r²SCAN+U run on Sc₇V₉O₂₄ (P1), (010)-oriented surface, outermost layer O, subsurface VO, from the bulk band edges finished: CBM depth below vacuum = 2.98 eV
DFT-r2SCAN run on ZrCuSiAs (P4/nmm), (102)-oriented surface, outermost layer CuSi, subsurface Zr finished: scalar surface stress ½ Tr f (positive if tensile) = 0.9 N/m
r²SCAN with HSE06 band edges run on AgCuAl₂O₄ (P6̄m2), magnesium at the aluminum position, at the chemical potential limit most favorable to the defect (remark: further charges may be stable) finished: formation energy (E_F = E_g/2) = 0.13 eV
r²SCAN with HSE06 band edges run on aktashite (Cu₆Hg₃As₄S₁₂), copper-on-mercury antisite defect, at the chemical potential limit most favorable to the defect finished: formation energy (E_F = E_g/2) = -0.26 eV
r²SCAN with HSE06 band edges run on Hf₂ON₂ (P1), native nitrogen interstitial (remark: further charges may be stable) finished: zero-phonon transition energy for hole capture by the q = -1 defect = 1.61 eV, lattice relaxation energy for hole capture by the -1 charge state = 1.04 eV
DFT-r2SCAN run on Ca₂ZnN₂ (I4/mmm), (001)-oriented surface, outermost layer Ca, subsurface N finished: surface energy σ = 0.95 J m⁻²
DFT-HSE06 run on ordered Sn₀.₂₅Ge₀.₇₅O₂ (Immm), germanium vacancy defect, 2b position, fractional coordinates 0, 0.5, 0.5 (remark: further charges may be stable) finished: charge-state transition level (+/0) referenced to the VBM = 0.85 eV, donor ionization energy (+/0) = 2.44 eV, charge-state transition level (0/3-) referenced to the VBM = 1.89 eV, charge-state transition level (0/3-) under the CBM = 1.41 eV, charge-state transition level (3-/4-) referenced to the VBM = 2.02 eV, charge-state transition level (3-/4-) under the CBM = 1.27 eV
DFT-r2SCAN run on A15 Mo₃Ir, (111)-oriented surface, outermost layer half a layer of Ir, subsurface 3 Mo finished: work function Φ = 4.27 eV
DFT-r2SCAN run on Ca₄Mg₃Ag (P4/mmm), (104)-oriented surface, outermost layer Ca₄Mg₃Ag, subsurface Ca₄Mg₃Ag finished: surface energy σ = 0.63 J m⁻²
DFT-r2SCAN run on MnP-type RhSi, (101)-oriented surface, outermost layer Si, subsurface Si and 2 Rh finished: outward displacement of the outermost Si atoms relative to the slab centre = -0.11 Å
DFT-r2SCAN run on Th₃Si₂ (P4/mbm), (110)-oriented surface, outermost layer half a layer of Th, subsurface Th finished: scalar surface stress ½ Tr f (positive if tensile) = 1.6 N/m
DFT-r2SCAN run on Zr3Pd4 (R-3), (10-11) surface, ending in Pd over Zr2Pd and, on the other side, ending in Pd over Zr finished: averaged surface energy E_surf = 1.81 J m⁻², mean direction-averaged surface stress (tensile positive) = 1.6 N/m
r²SCAN with HSE06 band edges run on Cu₂InAlS₄ (I4̄2m), tin at the indium position finished: zero-phonon transition energy for hole capture by the q = 0 defect = 1.07 eV, lattice relaxation energy for hole capture by the 0 charge state = 0.39 eV, avg. phonon energy (h⁺ capture at q = 0) = 31 meV, lower limit on the Huang–Rhys factor for hole capture by a center of charge 0 = 12.8, classical barrier for nonradiative hole capture in charge state 0 = 0.29 eV, PL band maximum ħω_max for radiative capture of a VBM hole in charge state 0 = 0.67 eV
DFT-HSE06 run on SrGa₂Ge₂O₈ (P2₁/c), strontium vacancy defect (remark: further charges may be stable) finished: charge-state transition level (-/2-) referenced to the VBM = 1.58 eV, charge-state transition level (-/2-) under the CBM = 3.56 eV
DFT-r2SCAN run on ordered W₀.₇₅Mo₀.₂₅ (Immm), Mo–W antisite pair, charge: 0 finished: formation energy of a close antisite pair = 0.01 eV
r²SCAN with HSE06 band edges run on Hg2ZnS3 (Cmc21), interstitial S finished: ZPL position for electron capture by a center of charge +1 = 0.75 eV, reorganisation energy λ for electron capture by a centre of charge +1 = 0.40 eV, mean phonon energy ħω for electron capture at q = +1 = 34 meV, classical activation energy for non-radiative electron capture by a centre of charge +1 = 0.08 eV
r²SCAN with HSE06 band edges run on CsSi(P₂O₇)F (P2₁), arsenic at the silicon position (remark: further charges may be stable) finished: number of singly occupied orbitals in the +1 charge state = 0.00, number of singly occupied orbitals in the 0 charge state = 1, number of singly occupied orbitals in the -1 charge state = 0.00
r²SCAN+rVV10 with HSE06 band edges run on CsSmSiS₄ (P2₁2₁2₁), samarium vacancy defect, at the chemical potential limit most favorable to the defect (remark: further charges may be stable) finished: defect formation energy of the +3 charge state for E_F at the valence band edge = 1.24 eV, defect formation energy of the +2 charge state for E_F at the valence band edge = 1.17 eV, defect formation energy of the +1 charge state for E_F at the valence band edge = 1.42 eV, defect formation energy of the 0 charge state for E_F at the valence band edge = 2.56 eV, defect formation energy of the -1 charge state for E_F at the valence band edge = 3.51 eV, defect formation energy of the -3 charge state for E_F at the valence band edge = 7.85 eV
DFT-r2SCAN run on Sr2SiS4 (P21/m) finished: mean atomic volume = 24.6 A^3/atom
DFT-r2SCAN run on CuPtF₆ (P1̄), neutral fluorine vacancy defect, 2i site at (0.42, 0.7, 0.87), F-rich conditions finished: unrelaxed defect formation energy = 3.30 eV, variation of the total magnetic moment = -1 μB
DFT-HSE06 run on InP, cobalt interstitial migration, 1+ charge state, unpaired electrons: 2 (remark: The search reached its limit of time before it had tried every likely hop, so a lower path is likelier than usual) finished: migration energy for three-dimensional diffusion = 0.49 eV
DFT-r2SCAN run on anatase TiO₂, complex of magnesium at the titanium position and interstitial hydrogen (remark: the host may rearrange around Mg_Ti–H_i(+1)) finished: charge-state transition level (+/-) referenced to the VBM = 0.22 eV
DFT-HSE06 run on quartz-type GeO₂, magnesium at the germanium position finished: charge-state transition level (-/2-) referenced to the VBM = 2.83 eV, charge-state transition level (-/2-) under the CBM = 2.64 eV
DFT-r2SCAN run on Mn2FeAl (Imm2), (001) surface, ending in MnFe over MnAl finished: work function Φ = 3.84 eV